DFT results

MACE-MPA-0+D3(BJ) (machine-learned potential) predicts that ordered CuGa0.5Al0.5SSe (space group No. 5) has an atomic volume of 20 Å³/atom.
HSE06 hybrid DFT predicts that SnZrMg2N4 (space group No. 10) has a calculated E_g (direct) of 2.764 eV.